Co1 Fe2 O3, (001)-oriented film, about 13 Å thick, with Sn for the outermost Fe / PBE+U / computed energy gap 0.00 eV
trigonal B4 N3 P1 in P3m1, no. 156 / r2SCAN / computed energy gap 0.00 eV